Computed values

With r2SCAN, we obtain for B_i in vanadium metal in Im-3m (ground-state configuration, B adjacent to 6 V) (remark: run without spin, though r2SCAN would give the crystal moments) a shortest B-V distance of 2.00 Å and a distance of B from the nearest ideal V site of 1.49 Å.